Computed values

Crystal, Symmetry, Functional, Electric field gradient (EFG) Vzz at iron nuclei [×10²¹ V/m²], Iron electric field gradient (EFG) asymmetry parameter, Electric field gradient (EFG) Vzz at cobalt nuclei [×10²¹ V/m²], Cobalt electric field gradient (EFG) asymmetry parameter, Absolute value of eQV_zz/h at the cobalt nucleus [MHz], Maximum cobalt nuclear quadrupole resonance (NQR) frequency [MHz]
FeCoRhPt, I4̄m2, r²SCAN, -1.32, 0.00, 4.77, 0.00, 48.5, 10.4